| compound | case | method | remark | shortest W–W bond [Å] | longest W–W bond length [Å] | bond length between surface W and adsorbate B [Å] |
|---|---|---|---|---|---|---|
| bare W(110) slab | surface W atom (bonded to 10 W, and to B of the adsorbate; level with the adsorbate-free surface's top heavy atom; one of 3 alike) beside reacted BCl3 (split into BCl (on W) and 2 × Cl (on W)), coverage 0.88 × 10¹⁴ cm⁻² | r2SCAN+rVV10 | other products may be lower | 2.67 | 3.29 | 2.20 |